Computed values

Y3Si7 [Cmmm] | r2SCAN | density: 4.022 g/cm³ | mean distance to the nearest neighbour: 2.717 Å | lattice constant a: 3.859 Å | lattice constant b: 25.26 Å | lattice constant c: 3.925 Å | mean distance from the Si site to its first shell of neighbours: 2.859 Å
C24H56BiI9N4 [P-1] | HISS (remark: doubtful: the cell may not be fully relaxed) | mean electron effective mass: 5.24 electron masses